Simulation summary

compound  space group  functional  bulk modulus [GPa]
wurtzite-stannite CZGeS  Pmn21  r2SCAN  82
copper manganese chloride (CuMnCl3)  C2/m  r²SCAN+U+rVV10  34
BaSrNiWO6  F-43m  r²SCAN+U  150
Sr3Zn4Al2 intermetallic  C2/m  PBEsol  42
cubic Rb2KGaF6  -  r2SCAN  43
Li6Fe2O7  P21212  r²SCAN+U  71
Gd2GaSbO7  Imma  r2SCAN  188
ordered Mg0.8Zn0.2Se  Cmc21  r2SCAN  52